Calculated properties

At the DFT (r2SCAN) level, Cs<sub>2</sub>TcO<sub>3</sub>F<sub>3</sub> [P6<sub>3</sub>mc] shows a mean atomic volume of 19.8 Å³/atom. At the DFT (r2SCAN) level, LiNi<sub>4</sub>Co<sub>4</sub>Ga<sub>3</sub>O<sub>16</sub> [P-4m2] shows a mass density of 5.90 g/cm3, an energy relative to the most stable decomposition products of 22 meV atom⁻¹, a cohesive energy of 4.86 eV/atom and an electronic density of states at the Fermi level N(E<sub>F</sub>) of 0.19 per eV per atom. At the DFT (r2SCAN) level, the (01-1) surface of Bi8In2RhIrTa4O28 [P1] shows a surface energy of 0.90 J/m2. According to r²SCANh, La<sub>8</sub>GaTa<sub>6</sub>TcO<sub>32</sub> [P1] has a formation energy from the elements of -3.28 eV/atom. At the DFT-PBEsol level, the (1 2 1) surface plane of Hf<sub>4</sub>ReZn<sub>3</sub> intermetallic [Pmmm] shows an E<sub>vac</sub> − E<sub>F</sub> of 4.39 eV. At the DFT (r2SCAN) level, the (11-23) surface plane of La<sub>2</sub>Mn<sub>2</sub>Ni<sub>15</sub> intermetallic [R-3m] shows a surface energy of 1.80 J/m2. According to hybrid DFT (HSE06), NaLuI4 [P2/c] has a magnetic moment per atom of 0.00 Bohr magnetons per atom. According to DFT (r2SCAN), W<sub>3</sub>Si<sub>4</sub> (tungsten silicide) [I4/mmm] has a rigidity modulus of 192 GPa and a Young's modulus E of 458 GPa. At the DFT (r2SCAN) level, a neutral missing niobium atom (V<sub>Nb</sub>) in Sr<sub>3</sub>Nb<sub>6</sub>F<sub>20</sub> (strontium niobium fluoride) [P-3c1] (Nb-rich) shows an E<sub>form</sub> of 1.96 eV. According to DFT-PBEsol, Rb<sub>3</sub>Nb<sub>8</sub>O<sub>12</sub> (rubidium niobium oxide) [I4/mmm] has a rigidity modulus of 63 GPa and a Young's modulus E of 156 GPa. According to hybrid DFT (HSE06), LiAlSi<sub>2</sub>N<sub>4</sub> [I-4] has a calculated electronic band gap of 4.61 eV. According to DFT (r2SCAN), Ni<sub>3</sub>Nb<sub>7</sub>O<sub>20</sub> (nickel niobium oxide) [Cmmm] (remark: the magnetic order is undecided) has a maximum local magnetic moment of 1.61 μB, a volume magnetization μ<sub>0M</sub> of 0.17 T, an absolute value of the spin polarization at E<sub>F</sub> of 95 % and a lowest energy among non-FM spin configurations, referenced to FM of 2 meV per magnetic atom.